Task: estimate the r2SCAN+rVV10 result for Ca$_4$Ga$_2$HN$_3$ (space group P4mm, no. 99).
Answer: planar-surface α$_s$ 58 %, LSPR quality factor −ε′/ε″ (λ = 633 nm) 0.00, reflectance at 633 nm 26 %, T$_{vis}$ (daylight, 10 nm thick film) 66 % and polarised reflectance contrast ΔR at 633 nm 9 points

Task: estimate the DFT (r2SCAN) result for Au$_2$Ge$_2$Th (space group I4/mmm, no. 139).
Answer: planar-surface α$_s$ 42 %, LSPR quality factor −ε′/ε″ (λ = 633 nm) 0.00, reflectance at 633 nm 56 %, T$_{vis}$ (daylight, 10 nm thick film) 19 %, polarised reflectance contrast ΔR at 633 nm 8 points and second-largest principal plasma energy ħω_p as a fraction of the largest 1